Calculated properties

TiSi2(001) (Strukturbericht C54, clean surface), surface Ti atom (bonded to 8 Si, and to 5 C of the adsorbate; 0.4 Å above the adsorbate-free surface's top heavy atom) beside intact adsorbed HfCp(NMe2)3, 0.64 nm⁻² coverage / r2SCAN+rVV10 (remark: the thin slab distorts; the surface is metastable, as it has a lower form; partly dissociated, with a bond stretched by over 18%; at best metastable, as a reacted form is lower) / distance from Ti to its nearest bonded Si neighbour 2.72 angstrom / Ti-Si bond length (max) 3.03 angstrom / shortest Ti–C bond length to the adsorbate 2.41 angstrom / longest Ti–C bond length to the adsorbate 2.46 angstrom